Calculated properties

The etch step (*O)Si(CH3)3 + HF(g) + H2O(g) → *OH + H2O(g) + SiF(CH3)3(g) (HF breaking the last Si-O back bond, with H2O as the proton's relay) on (101)-oriented α-cristobalite SiO<sub>2</sub> with 4.9 single surface silanol groups per square nanometer (in-plane cell area of 1.63 nm²) was studied in transition-state theory on HSE06-D3(BJ)//r²SCAN+rVV10 with a CCSD(T) cluster correction (remark: r2SCAN+rVV10 missed its lab check on barriers), where its log10 of the rate constant of crossing the barrier in s⁻¹ (from the adsorbed state, 25 °C) equals -17.0, its log10 of the rate constant of crossing the barrier in s⁻¹ (from the adsorbed state, 250 °C) equals -4.6 and its log10 of the rate constant of crossing the barrier in s⁻¹ (from the adsorbed state, 600 °C) equals 1.9.
The reaction BH2* → BH* + H* (decomposition of an adsorbed fragment; the group's H moves to a surface Si atom that is three or more bonds from its site, and its B atom bonds to a surface Si atom that is two bonds from its site) at two neighbouring rebonded atoms at a step's foot (Si-BH2 and Si-H) on otherwise clean silicon (001) surface with (2×1) terraces separated by rebonded SB steps (surface supercell of 4.73 nm²) was studied in transition-state theory on r²SCAN+rVV10 (remark: this method missed its lab check on barriers; a bare dimer is flat rather than buckled in some state; a spin crossing wasn't calculated; its electronic state is in doubt; the steps were kept buckled, though a level form with spins is lower in some methods; the surface rearranged as it relaxed), where its log10 of the rate constant of crossing the barrier in s⁻¹ (400 °C) equals 1.0, its log10 of the rate constant of crossing the barrier in s⁻¹ (600 °C) equals 3.8, its log10 of the rate constant of crossing the barrier in s⁻¹ (800 °C) equals 5.6 and its log10 of the rate constant of crossing the barrier in s⁻¹ (1000 °C) equals 6.9.